Simulation summary

tetragonal YRh₂Sn (space group I4/mmm), (100) facet
functional: DFT-r2SCAN
surface energy γ: 1.21 J/m2

trigonal CoZnSb₂ (space group P3̄m1), (011̄2) facet, spin-restricted
functional: DFT-r2SCAN
surface energy γ: 0.79 J/m2

copper aluminate spinel, (110) facet
functional: DFT-r2SCAN
remark: may be polar
surface energy γ: 1.86 J/m2

AgCd2InS4 (space group Cm), (010) surface
functional: r2SCAN+rVV10
surface energy γ: 0.53 J/m2

tetragonal TlBaAg₂Te₄ (space group I4mm), (001) facet
functional: DFT-r2SCAN
surface energy γ: 0.19 J/m2

monoclinic ZnInGeAs₃ (space group Cm), (010) facet
functional: DFT-r2SCAN
surface energy γ: 0.60 J/m2

Nb5Mo (space group C2/m), (100) surface
functional: DFT-r2SCAN
surface energy γ: 2.64 J/m2

rhombohedral Bi₁₅Sc₁₆HfS₄₈ (space group R3), (011̄2) facet
functional: DFT-r2SCAN
remark: may be polar
surface energy γ: 0.39 J/m2

triclinic Mg₈Hg₃RhS₁₂ (space group P1), (011̄) facet
functional: DFT-r2SCAN
remark: may be polar
surface energy γ: 0.68 J/m2

hexagonal Ni₃GaGe₂ (space group P6/mmm), (101̄0) facet, spin-restricted
functional: DFT-r2SCAN
surface energy γ: 1.48 J/m2

tetragonal PbLu₂O₂ (space group I4/mmm), (103) facet
functional: DFT-r2SCAN
surface energy γ: 0.87 J/m2

LiCuGa2S4 (space group I-4), (110) surface
functional: r2SCAN+rVV10
surface energy γ: 0.70 J/m2